First-principles data

Hf2VS2Se4 in Cm was studied in PBEsol+DMFT, where its largest lasting moment of a d shell in the paramagnet equals 1.171 μB, its largest instantaneous moment of a d shell equals 2.016 μB and its mass enhancement of the quasiparticles equals 1.908.
Ag3RhCo6 in P3m1 was studied in PBEsol+DMFT, where its largest lasting moment of a d shell in the paramagnet equals 1.530 μB, its largest instantaneous moment of a d shell equals 1.849 μB and its mass enhancement of the quasiparticles equals 2.936.